First-principles data

We ran rev-vdW-DF2 on the band of the symmetric B-H stretch of BH2 bonded to Si (one mode per cell) at the reacting site after the step BH3(g) → BH2* + H* (at an adatom and the nearest rest atom (bare Si and bare Si)) on clean Si(111)-2×2 with adatoms (supercell cross-section 1.5 nm²) (remark: the product may have lower forms) and found that its ⟨d⟩ of the stretching bonds is 1.202 Å.
When the band of the antisymmetric Si-Cl stretch of Cl bonded to Si (mixed with the skeletal bend at Si bonded to three Cl and O; the lower in wavenumber of 2 such; one mode per cell) at the reacting site after the step O-H* + SiCl4 → O-SiCl3* + HCl on amorphous SiO2 slab bearing 4.1 OH per square nanometer of surface (supercell cross-section 1.5 nm²) is calculated with r²SCAN+rVV10 (remark: one small patch, and a learned potential made the glass; the product may have lower forms), the ⟨d⟩ of the stretching bonds is 2.033 Å and the interatomic force constant along the bond axis, from the Cartesian Hessian is 15.2 eV/Å².